Simulation summary

Compound & Symmetry & System & Theory & Remark & Result & lab value \\
\hline
NbPt$_{2}$Ge$_{3}$ & Pm, #6 & - & DFT-PBEsol & - & bulk modulus 150 GPa & - \\
GeBi$_{2}$Te$_{4}$ & R$\bar{3}$m, #166 & -0.5% uniaxial strain along [0001] & DFT-HSE06 & - & computed smallest direct gap 1.017 eV & unstrained GeBi2Te4 (R-3m): band gap 0.18 eV \\
Ti3Zn2Si & P4/mmm & - & SevenNet-0 (machine-learned potential) & - & bulk modulus 102 GPa & - \\
Cu3Au-type HfPt$_{3}$ & - & - & DFT-PBEsol & without LO-TO splitting & highest zone-center phonon 170 cm-1 & - \\
TaWPt$_{6}$ & P$\bar{6}$m2, #187 & - & DFT (LDA) & - & volume 15.1 Å³/atom & - \\
KB$_{3}$S$_{5}$ & P1, #1 & - & DFT-PBEsol & - & static dielectric constant 6.8 & - \\
PdSiS$_{4}$ & C2/m, #12 & - & rVV10 & - & formation energy -0.50 eV/atom & - \\
Zn4SeTe3 & P3m1 & - & DFT-r2SCAN & - & hole mass (harmonic mean over directions) 0.278 m_e & - \\
cubic scandium indium fluoride (ScInF6) & Fm-3m & - & DD-r2SCANH & - & computed band gap 12.25 eV & - \\
TiWCu & P4/nmm, #129 & +3.6% biaxial strain in the (110) plane & DFT-HSE06 & - & computed band gap 0.00 eV & - \\
YAgSe$_{2}$ & P2/m, #10 & - & DFT-r2SCAN & - & static dielectric constant 14.5 & - \\
Y$_{3}$Ru$_{2}$Au & P4/mmm, #123 & +3% uniaxial strain along [100], other dimensions held & DFT-r2SCAN & - & density of states within about 0.2 eV of the Fermi level 0.525 states/eV per atom; energy relative to the unstrained cell 10.36 meV/atom; uniaxial stress, positive in tension 5.175 GPa & - \\